First-principles data

When the reaction CH3C(O)OOH + SiF3(Si(GeH3)3) → CH3COOH + SiF3(OSi(GeH3)3) in aqueous solution (undissociated molecules at 1 mol/L in pure water, no explicit solvent) is calculated with ωB97M-V/SMD//B3LYP-D4 (remark: checked against only a few measurements), the free-energy change ΔG from reactants to products at 25 °C is -502.7 kJ/mol and the ΔE_elec of reaction is -508.9 kJ/mol.
When the solution reaction HF + SiF3(SiH(SiH3)2) → SiF4 + SiH2(SiH3)2 (solvent: water) (undissociated molecules at 1 mol/L in pure water, no explicit solvent) is calculated with LC-ωPBE-D3(BJ)/SMD//B3LYP-D4 (remark: checked against only a few measurements; the continuum hydrates HF too weakly), the free-energy change ΔG from reactants to products at 25 °C is -107.3 kJ/mol.
We ran DLPNO-CCSD(T)/CBS//B3LYP-D4 plus ωB97M-V/SMD solvation on the aqueous reaction H2O + Ge(OH)(GeH3)2(OGeH3) → GeH3(OH) + Ge(OH)2(GeH3)2 (undissociated molecules at 1 mol/L in pure water, no explicit solvent) (remark: checked against only a few measurements) and found that its free-energy change ΔG from reactants to products at 25 °C is -2.5 kJ/mol.
When the aqueous reaction with reactants CH3C(O)OOH and SiH2(OH)(GeH3) and products CH3COOH and SiH(OH)2(GeH3) (undissociated molecules at 1 mol/L in pure water, no explicit solvent) is calculated with PBE0-D3(BJ)/SMD//B3LYP-D4 (remark: checked against only a few measurements), the free-energy change ΔG from reactants to products at 25 °C is -432.0 kJ/mol.